rev-vdW-DF2//r2SCAN+rVV10 run on monolayer MoS2, with one top S in 16 missing, etch step HBr(g) → Br (on 1 Mo) + H (on 2 Mo) (HBr splitting its H-Br bond, starting over Mo and S), surface area of 1.40 nm² per cell (remark: not checked against measurements) finished: reactant adsorption energy before reaction (negative means binding) = -0.26 eV, ΔE_rxn (separated reactants → product) = -0.23 eV
r2SCAN+rVV10//rev-vdW-DF2 run on CCC* dissociation into C2* and C* on the Si-terminated Mo₅Si₃(110) surface (remark: the same calculation in rev-vdW-DF2 missed its lab check; the saddle has no imaginary mode on a rigid slab) finished: reaction barrier measured from the adsorbed reactant = 2.02 eV
LAK + a Boltzmann-Landauer line model run on polycrystalline C54 TiSi2 interconnect line with a 0.5 nm nonconducting liner, depth-to-width ratio 2, at 295 K, specularity p = 0, grain length equal to conductor width (remark: not checked against measurements; some of the line model's inputs missed their lab checks) finished: normalized line resistance R/L for a 8 nm trench width = 4780 Ω/μm, normalized line resistance R/L for a 10 nm trench width = 2430 Ω/μm, normalized line resistance R/L for a 15 nm trench width = 753 Ω/μm, normalized line resistance R/L for a 20 nm trench width = 341 Ω/μm, normalized line resistance R/L for a 50 nm trench width = 33.1 Ω/μm
ωB97M-V//r2SCAN+rVV10 run on TiO₂ termination of the clean tetragonal SrTiO₃(001) surface, etch step Cl2(g) → Cl (on 1 O and 1 Ti) + Cl (on 1 Ti) (Cl2 breaking its Cl-Cl bond), surface area of 1.21 nm² per cell (remark: not checked against measurements) finished: reactant adsorption energy before reaction (negative means binding) = -0.31 eV, ΔE_rxn (separated reactants → product) = -1.18 eV